DFT results

Task: estimate the revPBE result for α-CsPbI3.
Answer: Poisson's ratio (Voigt–Reuss–Hill average) 0.293, longitudinal sound velocity vl (polycrystalline) 2.183 km s⁻¹, shear sound speed (polycrystalline) 1.181 km s⁻¹ and Debye temperature from elastic constants 102.9 K

Task: estimate the PBEsol result for monoclinic ordered In0.75Al0.25As in Cm.
Answer: theoretical density 5.210 g/cm^3, nearest-neighbor distance averaged over all atoms 2.543 Å, a 14.02 Å, unit-cell parameter b 4.232 Å, c-axis lattice parameter 7.323 Å and conventional-cell β 100.0 deg

Q: What does SCAN give for orthorhombic KBiHf2O6 in Pmm2?
A: The volume is 13.9 Å3/atom.

Task: estimate the PBE result for trigonal Lu2Ge2O5 in P-3m1 (at 6 GPa).
Answer: a 3.361 Å, nearest-neighbor distance averaged over all atoms 2.244 Å, minimum first-shell coordination distance d_min of Ge 2.363 Å and longest center-to-vertex distance in the Ge coordination polyhedron 2.388 Å

Q: What does LDA give for trigonal In4GaAlAs6 in P3m1 (remark: doubtful)?
A: The elastic modulus C44 is 27.11 GPa, the Poisson's ratio (Voigt–Reuss–Hill average) is 0.319, the empirical Vickers hardness estimate is 3.970 GPa, the longitudinal sound velocity vl (polycrystalline) is 4.274 km s⁻¹, the shear sound speed (polycrystalline) is 2.205 km s⁻¹ and the Debye temperature from elastic constants is 249.0 K.

Q: What does PBEsol give for rhombohedral ordered Sc0.5Ga0.5N in R-3m?
A: The a is 3.109 Å, the c-axis lattice parameter is 14.77 Å, the theoretical density is 5.749 g/cm^3, the nearest-neighbor distance averaged over all atoms is 2.163 Å, the minimum first-shell coordination distance d_min of Ga is 2.150 Å and the longest center-to-vertex distance in the Ga coordination polyhedron is 2.150 Å.

Q: What does MACE-MPA-0 (machine-learned potential) give for monoclinic Ir2CoNiSi4 in Pm (remark: without LO-TO splitting)?
A: The maximum zone-center phonon frequency (no LO-TO splitting) is 450 cm⁻¹.

Task: estimate the HSE03 result for trigonal BaBeTe2 in P3m1.
Answer: calculated lowest direct band-gap energy E_dir 1.609 eV

Task: estimate the HSE06@PBE result for monoclinic SnGe3Si2N8 in Pm.
Answer: calculated lowest direct band-gap energy E_dir 3.882 eV

Task: estimate the RPBE result for rutile VO2 in P42/mnm.
Answer: ΔEf -2.39 eV/atom
In experiments on VO2 (P42/mnm), the formation enthalpy is -713 kJ/mol, or -2.46 eV/atom (tetragonal).

Task: estimate the PBE+D3(BJ) result for trigonal SnMoS2Se2 in P3m1.
Answer: theoretical density 5.826 g/cm^3, nearest-neighbor distance averaged over all atoms 2.554 Å, a 3.430 Å, c-axis lattice parameter 12.22 Å and ⟨d⟩ from the Sn site to its 6 NNs 2.631 Å

Q: What does r²SCAN give for orthorhombic V3WO8 in Cmmm?
A: The ΔEf is -2.60 eV/atom.

Q: What does r²SCAN give for monoclinic NbRe3S4Se4 in Pm?
A: The electronic density of states near the Fermi level (within about 0.4 eV) is 0.195 states/eV per atom.

Q: What does HSE06 give for SnSi2 in I-4m2 (+0.8% biaxial strain in the (110) plane)?
A: The calculated lowest direct band-gap energy E_dir is 0.913 eV.

Task: estimate the r²SCAN result for cubic Ca3Al in Fm-3m.
Answer: theoretical density 1.954 g/cm^3, nearest-neighbor distance averaged over all atoms 3.438 Å, a 7.939 Å and ⟨d⟩ from the Al site to its 8 NNs 3.438 Å
When Ca3Al (amorphous) is measured, the density is 1.8 g/cm³.

Task: estimate the PBE result for CuBiS2 in Pnma (+3.6% biaxial strain in the (001) plane).
Answer: calculated lowest direct band-gap energy E_dir 0.452 eV
Experiment gives unstrained CuBiS2 (Pnma) a band gap of 1.65 eV.